Simulation summary

compound & space group & system & functional & remark & calculated E$_g$ [eV] & lab value \\
\hline
inverse perovskite Ti$_3$InN & - & biaxial ε$_∥$ = +2%, (001) plane & DFT (LDA) & - & 0.00 & - \\
PtNiSe4 & C2/m & on the lattice of PtNiS4 & DFT (LDA) & - & 0.00 & - \\
orthorhombic TaV$_2$W$_2$Mo & Amm2 & using the TaNb$_2$W$_2$Mo cell parameters & DFT-r2SCAN & - & 0.00 & - \\
hexagonal LaFBr$_2$ & P6$_3$/mmc & +1.5% [11$\bar{2}$0] uniaxial strain & HSE06+D3 & doubtful: the cell may not be fully relaxed & 5.12 & - \\
monoclinic AgSeO3 & P21/m & (001) biaxial strain, ε = +3% & AM05 & - & 0.88 & - \\
monoclinic Sb$_4$S$_2$Te$_3$Se & Pm & - & HSE06+D3(BJ) & - & 0.54 & - \\
triclinic Zn$_3$CdAl$_2$P$_2$N$_8$ & P1 & - & HISS & - & 4.60 & - \\
La6Al2O & Fm-3m & +0.75% uniaxial strain along [110] & DFT-PBEsol & - & 0.00 & - \\
tetragonal HfNbRuZn & I4/mmm & under +3.38% shear between [001] and [110] & DFT-HSE06 & - & 0.00 & - \\
ZnPb2Se3 & P-3m1 & - & HISS+SOC & doubtful: the gap is so narrow that the bands may be crossed or inverted & 0.14 & - \\
monoclinic PtSeTe & C2/m & under +0.75% shear between [010] and [001] & rVV10 & - & 0.00 & - \\
Cu3Au-type MnNi$_3$ & - & -1% [110] uniaxial strain & DFT-r2SCAN & - & 0.00 & unstrained MnNi3 (ordered fcc, Pm-3m): band gap 0 eV (metallic, no gap) \\
hexagonal TaRu$_3$ & P6$_3$/mmc & - & r²SCAN+SOC & - & 0.00 & - \\
alpha-quartz GeO$_2$ & P3$_1$21 & - & M05 & - & 6.53 & band gap 6.6 eV (hexagonal, quartz type) \\
cubic CrIr$_3$ & Pm$\bar{3}$m & - & SCAN+rVV10 & - & 0.00 & - \\
monoclinic BiSbSiO$_5$ & Cm & - & CAM-B3LYP & - & 6.67 & - \\
Sr2CoO3 & Immm & on the lattice of Ca2CoO3 & DFT-HSE06 & doubtful & 2.48 & - \\
tetragonal CdSc$_2$ZrO & P4/mmm & - & HISS & - & 0.00 & - \\
Mg2ZnCdHf2O8 & Imm2 & on the lattice of Mg2ZnCdPt2O8 & PBE0 & - & 5.68 & - \\
hexagonal BaCdBO$_3$F & P$\bar{6}$ & using the BaZnBO$_3$F cell parameters & r²SCAN0 & - & 5.55 & - \\
tetragonal Ta$_8$Ge$_3$C & P422 & - & OFR2 & - & 0.00 & - \\
trigonal Pt$_3$SeS$_3$Te$_2$ & P3m1 & - & rVV10 & - & 0.00 & - \\
tetragonal ZrPd$_2$Zn$_3$ & P4mm & using the TiPd$_2$Zn$_3$ cell parameters & DFT-HSE06 & - & 0.00 & - \\
orthorhombic CsBrF$_2$ & Pnnm & - & evGW0@r²SCAN & - & 8.15 & - \\
tetragonal TaNbSe & P4/nmm & - & PBEsol+DMFT & - & 0.00 & - \\
beta-Ga$_2$O$_3$ & C2/m & biaxial ε$_∥$ = -3%, (001) plane & optB88-vdW & - & 2.44 & unstrained Ga2O3 (β, C2/m): band gap 5.0 eV \\
tetragonal TiCu$_2$Sn & P4/mmm & - & DFT-HSE06 & - & 0.00 & - \\
rhombohedral In$_3$Al$_4$P$_7$ & R3m & - & DFT-HSE06 & - & 2.02 & - \\
monoclinic In$_2$Ga$_2$AsP$_2$Sb & P2 & biaxial ε$_∥$ = -1%, (100) plane & DFT-HSE06 & - & 0.68 & - \\
orthorhombic Pb$_4$SnS$_3$Se$_2$ & Imm2 & - & GW (G0W0@HSE06) & - & 0.42 & - \\
tetragonal ScAgO & P4/nmm & - & DFT-PBEsol & - & 0.00 & - \\
rhombohedral Hf$_2$ZnN & R$\bar{3}$m & biaxial ε$_∥$ = -2.4%, (0001) plane & DFT-HSE06 & - & 0.00 & - \\